When Al2Y (Fd-3m) (0.2 at.% excess Y) is calculated with r²SCAN + transition-state theory with r²SCAN vibrations (remark: this method missed its lab check on diffusion in compounds; a lower path may exist), the local Arrhenius slope at 300 °C, as an activation energy, of the net-transport (not tracer) diffusivity of Y is 2.04 eV, the log₁₀(D / cm² s⁻¹) for net Y transport at 100 °C (non-tracer) is -32.4, the log₁₀(D / cm² s⁻¹) for net Y transport at 300 °C (non-tracer) is -22.7, the log₁₀(D / cm² s⁻¹) for net Y transport at 400 °C (non-tracer) is -20.1, the D_0 of Y for net transport (not tracer diffusion) is 2e-05 cm²/s and the diffusion activation volume of Y, net mass transport rather than tracer is 0.72 atomic volumes. We ran RPBE + transition-state theory with r²SCAN vibrations on Al3Y (P63/mmc) (0.2 at.% excess Al) (remark: the same calculation in r2SCAN missed its lab check on diffusion in compounds; a lower path may exist) and found that its in-plane (basal) diffusion activation energy Q of Y at 300 °C (net atomic transport, not tracer) is 3.30 eV, its base-10 logarithm of the in-plane (basal) diffusion coefficient of Y for net transport rather than tracer motion, in cm²/s, at 100 °C is -47.1, its base-10 logarithm of the in-plane (basal) diffusion coefficient of Y for net transport rather than tracer motion, in cm²/s, at 300 °C is -31.5 and its base-10 logarithm of the in-plane (basal) diffusion coefficient of Y for net transport rather than tracer motion, in cm²/s, at 400 °C is -27.2. We ran RPBE + transition-state theory with r²SCAN vibrations on orthorhombic YSi (Cmcm) (Si excess of 0.2 at.%) (remark: the same calculation in r2SCAN missed its lab check on diffusion in compounds; a lower path may exist) and found that its local Arrhenius slope at 300 °C, as an activation energy, of the net-transport (not tracer) diffusivity of Y in the b direction is 2.01 eV, its log10 of the mass-transport (non-tracer) diffusion coefficient of Y along the b axis in cm²/s at 100 °C is -32.0, its log10 of the mass-transport (non-tracer) diffusion coefficient of Y along the b axis in cm²/s at 300 °C is -22.5 and its log10 of the mass-transport (non-tracer) diffusion coefficient of Y along the b axis in cm²/s at 400 °C is -19.9.